First-principles data

According to DFT (LDA), YRhTe in F-43m has a hole conductivity effective mass (directional harmonic mean) of 0.165 m₀, a Voigt–Reuss–Hill shear modulus of 52.33 GPa, a polycrystalline Young's modulus (Hill) of 136.8 GPa, an elastic stiffness c11 of 193.8 GPa and an elastic stiffness c12 of 80.36 GPa.